Co4Sc3Sn (R-3m) by DFT (PBEsol) -> bulk modulus 143 GPa
CaHf3O7 (Cmcm) by HSE06 hybrid DFT -> calculated band gap 5.5 eV